Computed values

IrSr$_2$N (space group I$\bar{4}$2d, #122), recoil-free γ-ray resonance absorption by iridium-193 by r2SCAN+rVV10 -> Mössbauer quadrupole splitting of iridium -8.89 mm/s, principal EFG component V$_{zz}$ at the Ir site -57.6 ×10²¹ V/m², EFG asymmetry (Ir) 0.00
Ir(001) bonded to orthorhombic perovskite-structured LaInO$_3$(010) by r2SCAN+rVV10 with HSE06 band edges -> E$_c$ − E$_F$ at the interface 1.73 eV
Ga$_3$CrV$_{12}$ (space group Pmmm, #47) by r2SCAN + SOC -> magnetocrystalline anisotropy K 0.021 MJ/m³, MCA energy 0.0095 meV per magnetic atom, anisotropy field 0.24 T, κ (magnetic hardness) 0.74, theoretical limit of the magnetic energy product (BH)_max 10 kJ/m³
V$_2$S (space group P4/nmm, #129) by r2SCAN + SOC -> magnetocrystalline anisotropy K -0.13 MJ/m³, MCA energy -0.017 meV per magnetic atom
SrBiMnFeO6 (space group R3) by r2SCAN+U -> rms displacement of Sr along c at 298 K 0.079 Å, root mean square atomic displacement (Sr, ⊥ c, 298 K) 0.076 Å, rms displacement of Bi along c at 298 K 0.068 Å, root mean square atomic displacement (Bi, ⊥ c, 298 K) 0.084 Å, rms displacement of Mn along c at 298 K 0.053 Å, root mean square atomic displacement (Mn, ⊥ c, 298 K) 0.056 Å
LaTe3 (space group Cmcm), electrons by HSE06 + SOC -> S at carrier concentration 1e+18 cm⁻³ and T = 600 K 0 uV/K, S at carrier concentration 1e+19 cm⁻³ and T = 600 K 0 uV/K, S at carrier concentration 1e+20 cm⁻³ and T = 600 K 0 uV/K, S at carrier concentration 1e+21 cm⁻³ and T = 600 K 0 uV/K
Ta(110) on LaScO3(010) (orthorhombic perovskite structure) by r2SCAN+rVV10 (remark: this method failed a lab check: a work of adhesion's change between two substrates) -> work of separation W$_{sep}$ 1.63 J/m^2, interfacial work of adhesion (bounded above by 2γ of the metal) 1.63 J/m^2, contact angle (CA) 115 degrees
AuPt$_3$B (space group C2/m, #12) by r2SCAN meta-GGA -> magnitude of C$_Q$(B) 0.353 MHz, highest zero-field quadrupole resonance frequency of the B nuclei 0.181 MHz
AlRuCoTi (space group F$\bar{4}$3m, #216) by HSE06 + SOC -> 600 K thermoelectric power (TEP) without doping 108 uV/K, 900 K thermoelectric power (TEP) without doping 95 uV/K
alpha-quartz SiO2 (space group P3221), Al on Si's site next to C on O's site by r2SCAN meta-GGA (remark: Al_Si–C_O(0) is lower with its parts further apart; Al_Si–C_O(-1) is lower with its parts further apart) -> (0/-1) defect level above the top of the valence band 2.62 eV
CuY$_2$O$_4$ (space group Cmce, #64) by r2SCAN meta-GGA -> minimum magnon velocity v$_{min}$ 1.2 km s⁻¹
HgCu$_2$SiTe$_3$Se (space group Cm, #8) by r2SCAN+rVV10 -> rms displacement of Cu along the a axis at 298 K 0.131 Å, √⟨u_b²⟩ of Cu at 298 K 0.132 Å, rms displacement of Cu along c at 298 K 0.137 Å, rms displacement of Hg along the a axis at 298 K 0.168 Å, √⟨u_b²⟩ of Hg at 298 K 0.138 Å, rms displacement of Hg along c at 298 K 0.149 Å
SrInAlTe4 (space group P4/nbm) by HSE06 + SOC -> intrinsic thermopower at 600 K with a scattering rate proportional to the density of states -1058 uV/K
CuVTe2 (space group P21/m) by r2SCAN meta-GGA -> spin stiffness D 314 meV Å², exchange stiffness constant A$_{ex}$ 2.7 pJ/m
AuCuRhMg (space group Pmmm, #47), recoil-free γ-ray resonance absorption by gold-197 by r2SCAN meta-GGA -> Mössbauer quadrupole splitting of gold 2.54 mm/s, principal EFG component V$_{zz}$ at the Au site 23.7 ×10²¹ V/m², EFG asymmetry (Au) 0.27
CdZnTe$_2$(110) with a Co overlayer by r2SCAN meta-GGA -> interfacial energy σ 1.63 J/m^2